Computed values

| Formula | Space group | Case | Theory | Lattice thermal conductivity [W/mK] | Isotope-pure lattice thermal conductivity (LTC) [W/mK] | Lattice thermal conductivity at a crystallite size of 100 nm [W/mK] | Lattice thermal diffusivity α_L [mm²/s] | C_V [MJ/(m³ K)] | Anharmonic linewidth/frequency (heat-capacity-weighted, %) |
|---|---|---|---|---|---|---|---|---|---|
| CuInW2O8 | C2/c | at 600 K | DFT-r2SCAN | 1.9 | 1.9 | 1.7 | 0.58 | 3.29 | 5.5 |
| MgBaO2 | Cmcm, orthorhombic | at T = 600 K | DFT-r2SCAN | 3.2 | 3.3 | 2.8 | 1.3 | 2.50 | 5.3 |